First-principles data

Ta₄ZrNbW₂Co₄ (Amm2, No. 38) (biaxial ε∥ = +1.5%, (001) plane) was studied in PBEsol (remark: without LO-TO splitting), where its ω_max(Γ) equals 319 cm-1.